gaseous Hdmap, name: 1-dimethylamino-2-propanol by binary-encounter-Bethe (BEB) theory on Hartree-Fock orbitals with an ωB97M-V threshold (remark: not checked against measurements) -> total electron-impact ionization cross section Q_ion(70 eV) 16.6 Å², total electron-impact ionization cross section Q_ion(100 eV) 16.5 Å², total electron-impact ionization cross section Q_ion(200 eV) 13.4 Å², total electron-impact ionization cross section Q_ion(500 eV) 7.97 Å², total electron-impact ionization cross section Q_ion(1000 eV) 4.86 Å²
a-In-Zn-O (cation ratio In:Zn = 1:3), O atom (bonded to 4 Zn; 2.90 Å from the defect) at interstitial H (charge -1; as H on metal; nearest metals Zn at 1.7 Å, Zn at 1.7 Å, In at 2.6 Å, Zn at 2.8 Å and Zn at 3.0 Å) by LAK on r2SCAN geometries (remark: such values missed their lab check; a learned potential made the glass; usually not the lowest form at this charge; includes a lasting rearrangement of the glass) -> C_Q(¹⁷O) 1.33 MHz
(2×1)-reconstructed Si(100) surface with one Si–NH2 and one Si–H per dimer, all Si–NH2 on the same side of the row, C atom (in C5H8O2; bonded to 3 H and C; one of 2 alike) of reacted acetylacetone (enol) (inserted into a surface Si-Si bond), θ = 0.85 nm⁻² by r2SCAN ΔSCF on r2SCAN+rVV10 geometries (remark: other products may be lower) -> EB(C 1s) (adsorbate-free surface E_vac = 0, calibrated to one experimental line) 289.42 eV
OsSi (space group Pm-3m) by DFT (PBEsol) -> lattice parameter along the a axis 2.934 Å [experiment: a = 2.96 Å (B2)]
4H-SiC(0001), with one H on each top Si atom, after replacing 6.1 H per nm² by F, removal of one surface atom as CF4(g), 0.98 nm² cell by rev-vdW-DF2//r2SCAN+rVV10 (remark: not checked against measurements; an upper bound; on the hexagonally stacked one of this polytype's two terraces) -> removal energy at the easiest site found, with any ligands taken from the surface 15.58 eV
a-In-Ga-O (cation ratio In:Ga = 1:1), Ga atom (bonded to 4 O at 1.83 to 1.90 Å) (the lower in coupling of 2 such), defect-free, melt-quenched sample 3 by r2SCAN meta-GGA (remark: such values missed their lab check; a learned potential made the glass; the sign means little, as η is near 1) -> C_Q (e²qQ/h) of ⁷¹Ga -14.5 MHz, quadrupolar asymmetry parameter ηQ 0.94
polar orthorhombic (Pca21) Hf0.5Zr0.5O2 with Ca on 3.12% of the cation sites and compensating vacancies on 1.56% of the O sites, clamped to the polar phase's (111) plane at 0% biaxial strain, in its own lowest orientation, one quasi-random Zr16Hf15CaO63 cell by r2SCAN meta-GGA (remark: not checked against measurements) -> calculated band-gap energy (counting any defect levels) 4.03 eV
amorphous SiO2 with 4.1 OH per nm², reaction [C2H3O2]* + Mo(NtBu)2(NMe2)2 → NMe2* + [C2H3O2]Mo(NtBu)2(NMe2) (Mo(NtBu)2(NMe2)2 = bis(tert-butylimido)bis(dimethylamido)molybdenum) at a full inhibitor layer of acetic acid (bound by AcOH + OH* → C2H3O2* + H2O; 3.4 per nm²), less one molecule per cell,, 1.45 nm² cell by ωB97M-V//r2SCAN+rVV10 (remark: not checked against measurements; one patch of a glass that a learned potential made; the separated products may be too high; the slab has a lower form) -> reaction energy to the fully separated products, referenced to the separated reactants 0.01 eV
organosilicate glass (SiCOH) with CH3/Si = 1 (Si22C22O33H66 model), one CH4 molecule, bottleneck of one cell, d(center–nearest atom) = 1.67 Å in the unperturbed host, guest–host d_min = 2.10 Å for H···H by rev-vdW-DF2 on r2SCAN+rVV10 geometries (remark: not checked against measurements; the glass is a bond-switching model) -> activation energy of permeability (peak of the lowest-barrier path across the glass, gas-phase reference) 0.32 eV, bottleneck energy of the easiest diffusion path through the glass, relative to the most stable site 0.50 eV
tungsten (space group Im-3m), substitutional N (N_W) in the off-centre configuration by DFT (PBEsol) (remark: not checked against measurements) -> ΔEf relative to the most stable N site 0.93 eV
one Ne atom on defective freestanding ML 1H-WS2 (single S vacancy in the top plane), at the transition state for permeation by rev-vdW-DF2 on r2SCAN+rVV10 geometries -> total magnetic moment 0.00 Bohr magnetons
attack of H3PO4(aq) that breaks the Si–N bond of Si(OH)3-NH2 (a cluster representing silicon nitride), plus 4 explicit H2O, etchant conc. 1 M, proceeding associatively by ωB97M-V/SMD//B3LYP-D4 (remark: this method missed its lab check) -> ΔGRC relative to isolated reactants (T = 25 °C) -6.4 kJ mol⁻¹, Gibbs free energy change at 25 °C from the separated reactants to transition state 1 (Si-O bond-forming step) 3.0 kJ mol⁻¹, G(adduct intermediate) − G(separated reactants) at 25 °C -28.3 kJ mol⁻¹, free energy of the second transition state (Si–N bond breaking) relative to the isolated reactants at 25 °C -7.0 kJ mol⁻¹, Gibbs free energy of the product complex relative to the separated reactants at 25 °C -66.8 kJ mol⁻¹
CoCl5(H2O)²⁻ (aq), geometry: octahedral, multiplicity: 1 by B3LYP-D4/C-PCM with no outer waters (remark: a closed shell was kept, though an open one is lower; a species may have a lower form) -> highest harmonic vibrational frequency 3725 cm^-1
amorphous mixed oxide of indium, gallium and zinc in the atomic proportions 1:3:2, O atom (bonded to 2 Ga and 1 Zn; 3.35 Å from the defect) at an O vacancy (charge +2; the missing O was bonded to 1 In, 1 Ga and 1 Zn; nearest metals Zn at 2.4 Å, In at 2.9 Å, Ga at 3.2 Å, Ga at 3.3 Å and Ga at 3.4 Å) by r2SCAN meta-GGA (remark: such values missed their lab check; a learned potential made the glass) -> C_Q(¹⁷O) 6.56 MHz, quadrupolar asymmetry parameter ηQ 0.29
CNC(CH3)NC* → CH3CNC* + CN* on Ru(10-15) by rev-vdW-DF2 (remark: not checked against measurements) -> reaction energy for separately adsorbed reactants and products -0.59 eV
Zn(OH) + H⁻ channel of DEA to gaseous ZnH(OH) by CCSD(T)//ωB97X-D3(BJ) (remark: not checked against measurements) -> reaction threshold energy from thermochemistry at 0 K 2.77 eV
amorphous WO3 with 4.1 OH per nm² (a model of tungsten's native oxide), reaction OH* + H2 → H* + H2O, 1.46 nm² cell, gas at 10 Pa by transition-state theory on r2SCAN+rVV10 (remark: this method missed its lab check on barriers; an upper limit; from a constrained structure, not a true saddle; one patch of a glass that a learned potential made; with estimated vibrations) -> log10(net TOF / s⁻¹) at 150 °C, without competing reactions -15.3, log10(net TOF / s⁻¹) at 250 °C, without competing reactions -11.6, log10(net TOF / s⁻¹) at 350 °C, without competing reactions -9.1, log10(net TOF / s⁻¹) at 450 °C, without competing reactions -7.3
pair of neutral Si and Fe atoms in vacuum, lowest electronic state found, relative to the separated-atom limit by scalar-relativistic r2SCAN (remark: not checked against measurements) -> interaction energy at a separation of 0.2 Å 7001.4 eV, interaction energy at a separation of 0.25 Å 4477.8 eV, interaction energy at a separation of 0.3 Å 2936.2 eV, interaction energy at a separation of 0.35 Å 1981.4 eV, interaction energy at a separation of 0.4 Å 1385.1 eV, interaction energy at a separation of 0.45 Å 998.3 eV
bare (001) surface of C54-TiSi2, C atom (bonded to H and 2 C; one of 5 alike) of intact adsorbed aniline, θ = 0.64 nm⁻² by RPBE ΔSCF on r2SCAN+rVV10 geometries (remark: its lab check passed, but had no case like this; the thin slab distorts; the surface is metastable, as it has a lower form; a bond of the surface opens) -> Fermi-referenced C 1s XPS binding energy calibrated to a single measured peak 284.67 eV
H_i defect in amorphous In-Ga-Zn oxide, cation ratio In:Ga:Zn = 2:1:1, average over sites by r2SCAN meta-GGA (remark: a learned potential made the glass; not checked against measurements; the RPA puts such levels lower in energy; some of its traps are shallow in r2SCAN, and may ionise in a larger cell) -> transition level ε(+/−) measured down from the CBM -0.94 eV, (+1/-1) charge transition level below the conduction band minimum, after any downhill hop in each charge state -0.95 eV
gas-phase dissociation ZnCl(dmae)⁻ → ZnCl⁻ + dmae, dmae: 2-dimethylaminoethoxo by ωB97M-V//ωB97X-D3(BJ) (remark: not checked against measurements) -> energy of dissociation at 0 K 2.26 eV
hydroxylated monoclinic ZrO2(-111) with 4.5 bridging OH nm⁻², reaction [C4H10O3P]H* + Hf(NMe2)4 → [C4H10O3P]Hf(NMe2)3* + HNMe2 (Hf(NMe2)4 = tetrakis(dimethylamido)hafnium) at a full inhibitor layer of butylphosphonic acid (bound by BuPO3H2 + OH* → PC4H10O3* + H2O; 4.5 per nm²), A = 1.33 nm², P = 10 Pa by transition-state theory on HSE06-D3(BJ)//r2SCAN+rVV10 (remark: not checked against measurements; a product has no bond to the surface, and might desorb; other bonds change too; the reference layer relaxed to a lower form; the separated products may be too high; with estimated vibrations) -> −kB d ln k_des/d(1/T) of the gaseous product at 250 °C 0.48 eV, log10 k_des (k_des in s⁻¹) for the gaseous product at 250 °C 12.3
gas-phase abstraction pathway from Nb(CH3)3Cl2 + H to Nb(CH3)3Cl + HCl by CCSD(T)//ωB97X-D3(BJ) (remark: the same calculation in ωB97M-V missed its lab check on activation energies; its basis overbinds saddles with such heavy atoms, so the barrier is probably too low) -> activation enthalpy at 298 K relative to the separated reactants on the doublet surface 30.0 kJ mol⁻¹
cobalt disilicide, {100}-microfaceted close-packed step (A step) on the (111) surface, fluorite structure, unreconstructed, terraces terminated by a complete Si-Co-Si trilayer, single-layer step, from vicinal (223) with terrace width 15.2 Å, third most stable edge termination in PBEsol at mid-range chemical potentials, lowest-coordinated atom 4-fold Co, Si deficit of 1 per period relative to bulk plus terraces by RPBE on rescaled PBEsol geometries (remark: such dipoles came out smaller than the few measured ones) -> dipole moment per step-edge period μ_step (positive for a work function decrease) 0.625 D